HSE06 hybrid DFT predicts that hexagonal Ba2Zn2Sb2O [P63/mmc] (at the lattice parameters of Sr2Zn2Sb2O) has a calculated band-gap energy of 0.97 eV.

HSE06 hybrid DFT predicts that In4AlGaP2As4 [Cm] (+1.5% biaxial strain in the (001) plane) has a calculated band-gap energy of 0.73 eV.

r²SCAN+D4 predicts that monoclinic K2Na2SiCN4 [Cm] has a calculated band-gap energy of 1.41 eV.

M06-SX gives monoclinic SrMg2Zr3N6 [C2/m] a calculated band-gap energy of 2.06 eV.